Computed values

Pd8Bi3Te (Cm) by DFT-r2SCAN => resistivity × MFP, worst axis 30.1 ×10⁻¹⁶ Ω m²
V3AuN (Pm-3m) by DFT-r2SCAN => shear elastic modulus 120 GPa, Young's modulus E 298 GPa, Poisson's ratio 0.24, volumetric mass density 9.48 g cm⁻³, bulk modulus (K) 191 GPa, universal anisotropy index (5G_V/G_R + K_V/K_R − 6) 0.01
FeRhF6 (P-31c) by r2SCAN+U => m_e* 5.50 m_e
NaMgBO3 (C2/c) by DFT-HSE06 => theoretical E_g 5.66 eV